DFT results

* AgAl$_5$S$_8$ (space group F$\bar{4}$3m, No. 216): HSE06 computed band gap 2.4 eV
* KScO$_2$ (space group I$\bar{4}$2d, No. 122): HSE06 computed band gap 5.2 eV
* CdAl$_2$SnN$_4$ (space group Pc, No. 7): HSE06 computed band gap 2.6 eV
* CsAl3Sb2Te2 (space group I-4m2): evGW0 computed band gap 2.4 eV